DFT results

- Ru2Co2CuAl5 (space group P4/mmm), neutral Ru-on-Al antisite (next to 6 Al, 4 Cu and 4 Ru), 40-atom cell, from the pure elements: DFT-PBEsol defect formation enthalpy ΔH$_f$ 1.98 eV
- cubic Mn$_6$FeGaN$_2$ (space group Fm$\bar{3}$m): PBEsol+DMFT maximum long-time d-shell magnetic moment in the paramagnetic phase 2.996 Bohr magnetons, max. instantaneous d moment 3.305 Bohr magnetons
- (010) orthorhombic Au$_4$Al surface (space group Cmmm), thickness t = 14.6 Å: MS-B86bl electronic DOS in a window of about ±0.2 eV centered on the Fermi energy 0.352 states/eV per atom
- TmFe₄Cu₃O₁₂ (space group Im3̄), Hᵢ (q = 0) center, 40-atom cell, μi = μi(pure element): DFT-PBEsol defect formation enthalpy ΔH$_f$ 0.22 eV
- (001) tetragonal Cu$_2$Ge surface (space group P4/nmm), thickness t = 11.9 Å: HISS (remark: doubtful) work function Φ 4.74 eV
- tetragonal ZnCd$_4$Se$_5$ (space group I$\bar{4}$): PBEsol+D3 median photon energy hν for optical transitions 4.188 eV
- monoclinic MgZrTiO$_5$ (space group Cm), neutral Ti on the Zr site (Ti$_{\mathrm{Zr}}$) (site 1 of 2), supercell size: 48 atoms, reference: pure elements: r2SCAN+D3(BJ)-ATM defect formation enthalpy ΔH$_f$ 0.74 eV
- rhombohedral Sc$_3$InO (space group R$\bar{3}$m), P-for-O substitution (P$_{\mathrm{O}}$), 1 out of 7: DFT-r2SCAN substitutional energy 4.00 eV
- hexagonal Co$_2$Al$_5$ (space group P6$_3$/mmc), Mo-for-Al substitution (Mo$_{\mathrm{Al}}$) (next to 6 Al and 6 Co), 1 out of 20: DFT (LDA) (remark: doubtful: it includes the strain energy of another functional's geometry) substitutional energy 1.60 eV
- LaTaGe (space group P4/nmm), (100) surface, 10.1 Å film: optB88-vdW (remark: doubtful: it includes the strain energy of another functional's geometry) surface formation energy 1.66 J/m2
- (100) orthorhombic Pd$_3$Se surface (space group Cmcm), thickness t = 11.5 Å: DFT-HSE06 work function Φ 4.29 eV
- orthorhombic Sr$_3$CaFe$_4$O$_{12}$ (space group Amm2), K-for-Sr substitution (K$_{\mathrm{Sr}}$) (site 3 of 3), 1 out of 6: HSE12 (remark: doubtful) M$_{tot}$ per cell 31 Bohr magnetons
- monoclinic ZrNbNO$_3$ (space group P2$_1$), neutral O monovacancy (V$_{\mathrm{O}}$) (next to 2 Nb and 1 Zr), supercell size: 24 atoms, reference: pure elements: DFT-PBEsol defect formation enthalpy ΔH$_f$ 5.50 eV
- RhPt$_5$, (100)-oriented film, ~10 Å thick, outermost Pt replaced by Pd: DFT-r2SCAN electronic DOS in a window of about ±0.2 eV centered on the Fermi energy 1.740 states/eV per atom
- orthorhombic CoPt$_2$Ni (space group Pmm2): DFT-PBEsol bulk modulus K 254 GPa
- Ge (space group P43212), Cd substituting for Ge (site 1 of 2), 1 in 48: DFT-PBEsol substitutional energy 1.32 eV
- Ca2IrZn6 (space group P-3m1), (0001) surface, 6.0 Å film: optPBE-vdW work function Φ 4.27 eV
- Ni7GaAs2 (space group I4/mmm), (100) surface, 5.4 Å film: DFT (LDA) (remark: doubtful: the cells may differ in a second way, such as a distortion that only some of them made, so their differences needn't come from the stated change) work function Φ 4.69 eV
- tetragonal RbAgI$_2$ (space group I$\bar{4}$m2): DFT-HSE06 lattice constant a 4.578 Å, lattice constant c 15.33 Å, density 4.620 g cm⁻³, average nearest-neighbor distance 3.119 Å, shortest nearest-neighbor distance 2.873 Å
- (10$\bar{1}$0) trigonal Pt$_2$PdSn$_6$ surface (space group P$\bar{3}$m1), thickness t = 15.7 Å: DFT-PBEsol work function Φ 4.41 eV
- YHfSb (space group P4/nmm), (100) surface, 8.5 Å film: DFT-HSE06 calculated E$_g$ 0.00 eV
- FeNb2S6 (space group Cm): PET-OMat-S+D3(BJ) (machine-learned potential) formation energy from the elements -0.94 eV atom⁻¹
- BaGaGe (space group P63/mmc): WC electronic DOS in a window of about ±0.4 eV centered on the Fermi energy 0.465 states/eV per atom
- rhombohedral CaY$_2$Al$_9$ (space group R$\bar{3}$m): DFT-PBEsol electronic DOS in a window of about ±0.4 eV centered on the Fermi energy 0.458 states/eV per atom
- SmTlSe2 (space group R-3m): DFT-PBEsol volume 28.8 Å³/atom
- hexagonal HNiOCl (space group P6$_3$mc): DFT-PBEsol volume 11.9 Å³/atom
- Mo3Pd13 (space group Amm2), neutral Pd-on-Mo antisite (next to 1 Mo and 11 Pd), 32-atom cell: r2SCAN+rVV10+SOC electronic DOS in a window of about ±0.4 eV centered on the Fermi energy 0.916 states/eV per atom
- PoSe3 (space group Im-3m), In substituting for Po, 1 in 16: DFT-PBEsol (remark: doubtful: the k-mesh, or the interpolation on it, may be too coarse) electronic DOS in a window of about ±0.4 eV centered on the Fermi energy 0.421 states/eV per atom
- lithium bromide, (11$\bar{2}$0)-oriented film, thickness: approx. 8 Å: MS2 CBM depth below vacuum 1.67 eV
- (11$\bar{2}$0) rhombohedral MgHgS$_2$ surface (space group R$\bar{3}$m), thickness t = 3.9 Å: WC CBM depth below vacuum 3.39 eV
- Cd2MnSbO6 (space group C2/m), Zn substituting for Cd, 1 in 8: DFT-HSE06 (remark: not the ground state) substitutional energy -0.38 eV
- (110) cubic RbKMnF$_6$ surface (space group F$\bar{4}$3m), thickness t = 8.8 Å: DFT-r2SCAN CBM depth below vacuum 4.64 eV